Calculated properties

SiO<sub>2</sub> film on the Si(111) substrate, Si atom (bonded to 4 Si at 2.31 to 2.35 Å; 4.0 Å from the defect's centre; 4.2 Å into the Si from the interface) at a Si vacancy (charge -1; spin moment 1 μB; 0.9 Å into the Si from the interface) in a stack; r2SCAN ΔSCF on HSE06 geometries (remark: atoms' shifts narrowly missed their lab check; one small model of the interface; the mean of any spin-split line; the carrier is trapped on other atoms nearby; the frozen core made Si's shifts 12% too large in test molecules; not converged with the cell's size); Si 2p binding energy minus its mean over interior atoms of the silicon without the defect: -0.55 eV
bare (-111) surface of monoclinic ZrO<sub>2</sub>, Si atom (in Cl3Si; bonded to 3 Cl, and to Zr of the surface) of the adsorbed product of the step SiCl3* → SiCl2* + Cl* (earlier: Si2Cl6 dissociates at its bond to SiCl3; SiCl3 = trichlorosilyl), areal coverage of 0.75 per square nanometer; HSE06 ΔSCF on r2SCAN+rVV10 geometries (remark: not checked against measurements; the product may have lower forms); Si 2p3/2 XPS chemical shift referenced to the Si atom bonded to Si and 3 Cl in the free Si<sub>2</sub>Cl<sub>6</sub> molecule: -2.74 eV
SiH2Cl2 adsorbed on hydroxylated MgO(111), with 13.1 bridging OH per nm², coverage 1.09 per nm², intact; HSE06-D3//r2SCAN+rVV10 (remark: not checked against measurements; at best metastable, as a reacted form is lower in r2SCAN+rVV10; a bond of the surface opens); binding energy to the surface (negative if bound): -1.14 eV
Be-substituted InAlP<sub>2</sub> (P-4m2, 12.5% of the In sublattice, dopant concentration 1.4×10²¹ cm⁻³), neutral dopants arranged periodically in an ordered alloy, fixed undoped r2SCAN cell, without spin-orbit interaction; TASK on r2SCAN geometries (remark: not checked against measurements); energy of the conduction-band valley on the Γ→Z line at 0.21 of its length relative to the CB minimum, undoped host: 0.108 eV; variation with doping of E<sub>c</sub> − E<sub>CBM</sub> for the valley at 0.21 of the way from Γ to Z: -0.039 eV; separation of the R conduction valley above the conduction band edge in the pristine host: 0.102 eV; change on doping in the energy of the conduction valley at R relative to the band edge: -0.019 eV
a regular As-As bond near the interface of Al2O3 on As-terminated GaAs(001), 1.5 Å into the GaAs from interface 2, the lower As-terminated (001) face of GaAs against Al2O3, total charge +1, reaction: among the atoms of As-H-As, a step that breaks As-H, As-As and O-Al and forms As-As, As-Al and O-H; HSE06 (remark: one path at one site in one model; a more direct path may be much lower; an end point may not be fully relaxed; more than one step, with one saddle converged; the products have a lower arrangement; not checked against measurements); barrier height for the reverse reaction: 0.53 eV
a parallel bilayer of WSi2N4 on MoSi2N4 sliding from AbBcBbA BcCaCcB to AbBcBbA CaAbAaC stacking, sites lettered from the bottom, anions in capitals, strained to a common lattice; rev-vdW-DF2 (remark: not checked against measurements; this method probably binds layers somewhat too strongly); interlayer binding energy (in AbBcBbA CaAbAaC stacking): 23.07 meV/Å²; sliding barrier (out of AbBcBbA CaAbAaC stacking): 11.51 meV per unit cell; sliding barrier per area (out of AbBcBbA CaAbAaC stacking): 1.573 meV/Å²; sliding barrier (out of AbBcBbA BcCaCcB stacking): 11.45 meV per unit cell
monolayer AlInS<sub>2</sub>Se in the α-In<sub>2</sub>Se<sub>3</sub> structure (bottom to top: S-Al-Se-In-S), fixed-lattice homogeneous reversal starting from fourfold metal below and sixfold above, s the path length over all atoms, polar form whose fourfold metal lies below; r2SCAN+rVV10 (remark: not checked against measurements); electrostatic potential difference at s = 0.36 Å (top vacuum minus bottom vacuum): -1.87 V; electrostatic potential difference at s = 0.72 Å (top vacuum minus bottom vacuum): -1.75 V; electrostatic potential difference at s = 1.09 Å (top vacuum minus bottom vacuum): -1.57 V; electrostatic potential difference at s = 1.45 Å (top vacuum minus bottom vacuum): -1.31 V; electrostatic potential difference at s = 1.81 Å (top vacuum minus bottom vacuum): -0.95 V; electrostatic potential difference at s = 2.19 Å (top vacuum minus bottom vacuum): -0.46 V
niobium nitride (Nb<sub>2</sub>N) [P-31m], oxygen interstitial (O<sub>i</sub>), most favorable position, O surrounded by 6 Nb and 2 N atoms, supplied by H<sub>2</sub>O decomposition with H<sub>2</sub> evolution; r2SCAN+rVV10 on rescaled r2SCAN geometries (remark: not checked against measurements); dissolution energy neglecting zero-point vibrations: -0.36 eV; E<sub>sol</sub> incl. r2SCAN ZPE: -0.58 eV
theta-Al<sub>2</sub>O<sub>3</sub>, fluorine replacing oxygen (F<sub>O</sub>), 3-coordinate O site, mean O–Al bond length 1.79 Å, spin-only moments 0 μB (charge +1) and 1 μB (charge 0), charge +1 in a higher-lying local minimum; HISS (remark: one charge is never the lowest (negative U); such values missed their lab check); structural relaxation energy of the q = +1 state from the atomic positions of the q = 0 state: 2.93 eV; electron–phonon coupling strength (Huang–Rhys factor) in charge state +1, from the geometry of charge state 0: 60; accepting-mode phonon energy ħΩ for charge state +1, along the +1/0 configuration coordinate: 46 meV; accepting-mode phonon energy ħΩ for charge state 0, along the +1/0 configuration coordinate: 57 meV; full width at half maximum of the emission band at 0 K for hole capture at charge 0: 0.93 eV
C1 N4 Si2 [Aea2], rhodium replacing carbon (Rh<sub>C</sub>); DD-RSH-CAM; full width at half maximum of the emission band at 300 K for hole capture at charge -1: 0.83 eV
clean GaAs(110), reaction GaCl3(g) → GaCl2* + Cl* (dissociative adsorption; GaCl2 goes to the As atom and Cl to the Ga atom) at two bonded surface atoms (bare Ga and bare As), 1.35 nm² cell; r2SCAN+rVV10; zero-point energy correction to the activation energy from the adsorbed state: -0.01 eV; ΔZPE of the transition state relative to the separated reactants: 0.01 eV; zero-point correction to E<sub>ads</sub> before reaction: 0.02 eV; zero-point energy correction to the reaction energy from the separated reactants to the product: 0.02 eV
single Zn atom on freestanding 1T-HfS<sub>2</sub> monolayer with two S vacancies at nearest sites on opposite faces; RPBE on r2SCAN+rVV10 geometries (remark: not checked against measurements); trans-sheet penetration energy barrier measured from the deepest adsorption or binding site: 1.30 eV
near-interface V_As in a pseudomorphic In<sub>0.5</sub>Ga<sub>0.5</sub>As/InP(001) heterostructure, depth in In<sub>0.5</sub>Ga<sub>0.5</sub>As = 9.6 Å relative to interface 2, first-shell neighbours 2×Ga, 2×In; TASK (remark: one site in one model; one charge is only metastable; not converged with the cell's size; the same calculation in HSE06 missed its lab check); -1/-2 trap level above the In<sub>0.5</sub>Ga<sub>0.5</sub>As valence band edge: 1.10 eV
W [Pm-3n], A15-type, sheared along [110] on the (001) plane, remaining stresses relaxed to zero; r²SCAN (remark: past the first instability in r2SCAN); lowest Christoffel eigenvalue ρv² over all propagation directions at 28% shear strain: -6.1 GPa
interstitial O near the interface of amorphous ZrO2 on amorphous Al2O3, 1.5 Å into the amorphous Al2O3 from interface 1, bonded to 1 Al + 3 Zr at charge +2, bonded to 3 Al + 1 Zr at charge -2; HSE06 (remark: one site in one model; includes a wider rearrangement of the stack; not converged with the cell's size; this method missed its lab check; includes rebonding); ΔQ between the relaxed geometries of charge states 0 and -2: 21.4 amu^½ Å
zinc-blende ZnSe [F-43m], Sb on Zn's site, charge +1, no free-carrier scattering, 1e20 defects/cm³; PBEsol (partly with r2SCAN force constants) + T-matrix and Boltzmann transport (remark: the same calculation in r2SCAN missed its lab check on dopants that give free carriers; the defect's scattering is probably a little low; from a small supercell, whose images affect the defect strongly); κ<sub>L</sub> reduction at 300 K: 48 %; excess thermal resistivity at 300 K: 51 m K/kW
hydroxylated β-Ga<sub>2</sub>O<sub>3</sub>(010) surface with 5.8 terminal and 5.8 bridging OH groups per nm², surface O atom (bonded to 2 Ga, and to Ti of the adsorbate; 1.8 Å below the adsorbate-free surface's top heavy atom) beside the adsorbed product of the step O-H* + TiCl4 → O-TiCl3* + HCl, areal coverage of 0.73 per square nanometer; HSE06 ΔSCF on r2SCAN+rVV10 geometries (remark: its lab check passed, but had no case like this; the product may have lower forms); O 1s BE (vs. E<sub>vac</sub> of the adsorbate-free surface, one-point calibration to experiment): 536.03 eV; O 1s binding energy shift relative to the substrate peak: 0.27 eV
amorphous indium gallium zinc oxide with an atomic ratio of In:Ga:Zn = 3:1:1, Zn atom (bonded to 4 O; 3.99 Å from the defect) at interstitial H (charge -1; as H on metal; nearest metals Zn at 1.6 Å, Ga at 1.8 Å, In at 3.1 Å, In at 3.3 Å and In at 3.3 Å); r²SCAN (remark: such values missed their lab check; a learned potential made the glass; usually not the lowest form at this charge); C_Q (e²qQ/h) of ⁶⁷Zn: 22.9 MHz; EFG asymmetry parameter η: 0.68
gas-phase ligand exchange Sn(N(CH3)2)4 + Zn(C2H5)2 → Sn(N(CH3)2)3(C2H5) + Zn(N(CH3)2)(C2H5); PW6B95-D3(BJ)//ωB97X-D3(BJ) (remark: not checked against measurements); ΔH<sub>rxn</sub> at 298 K: -20.9 kJ mol⁻¹
reaction Sc(N(CH3)2)* → Sc(CH3NCH2)* + H* on Sc/Si-terminated ScSi(010) (axes c < a < b); harmonic transition-state theory on r2SCAN+rVV10//rev-vdW-DF2 (remark: the same calculation in rev-vdW-DF2 missed its lab check on barriers; the barrier may be too low, as DFT didn't follow the whole path); log₁₀ of the forward rate constant k<sub>f</sub> (s⁻¹) at 200 °C: 7.0; log₁₀ of the forward rate constant k<sub>f</sub> (s⁻¹) at 300 °C: 8.0; log₁₀ of the forward rate constant k<sub>f</sub> (s⁻¹) at 400 °C: 8.7; base-10 logarithm of the per-site reverse rate constant in s⁻¹ at 300 °C and unit coverages: 2.8
first transition state in the aqueous cleavage of the Si-Si bond of SiH3-SiH3 (a cluster model of silicon) by F⁻, 6 further explicit waters, etchant at 1 mol/L, associative path; at this point: Si-F forms; ωB97M-V/SMD//B3LYP-D4; Wiberg bond index of the Si–Si bond to the leaving group: 1; IAO-derived charge of the silicon center: 0.46 e; IAO-derived partial atomic charge on the Si being displaced: 0.38 e; WBI of the forming Si–F bond: 0.12
adsorbate-free NiAl(110), ordered monolayer of the phosphonic acid C4H11O3P (R-PO(OH)2 → RPO3H* + ½ H2, R = butyl); r2SCAN+rVV10 on rev-vdW-DF2 geometries (remark: this kind of calculation missed its lab check); coverage Γ with the lowest energy per adsorbed molecule (3.46 or 4.33): 4.33 molecules/nm²
c-BN, defect pair of a hydrogen interstitial and beryllium replacing boron (H<sub>i</sub>–Be<sub>B</sub>), charge -1, spin 1/2, about C3v symmetry, nucleus: N with 4 B at 1.55 to 1.57 Å, 3.19 Å from the atom with the most spin, mean of 3 alike; PBEsol on HSE06 geometries (remark: this charge is never the stable one); a<sub>iso</sub>(¹⁴N): 8.61 MHz; dipolar hyperfine coupling T of ¹⁴N (A∥ = A<sub>iso</sub> + 2T): 0.41 MHz; e²Qq/h (¹⁴N): -0.27 MHz; site spin magnetisation (Voronoi-cell integration): 0.008 electrons
polar orthorhombic HfO<sub>2</sub> [Pca2<sub>1</sub>], defect pair of zirconium replacing hafnium and silicon replacing hafnium (Zr<sub>Hf</sub>–Si<sub>Hf</sub>), charge -1, spin 1/2, about C1 symmetry, nucleus: O with 1 Si at 1.68 Å and 2 Hf at 2.17 to 2.22 Å, 1.68 Å from the atom with the most spin; HSE06 (remark: the electron may be partly the host's own); ¹⁷O HFC principal value A<sub>ii</sub> (lowest in magnitude): -56.5 MHz; ¹⁷O principal hyperfine coupling constant (middle by magnitude): -57.4 MHz; largest-magnitude principal value of the ¹⁷O hyperfine tensor: -88.9 MHz; core spin-polarisation contribution to A<sub>iso</sub>(¹⁷O): 7.42 MHz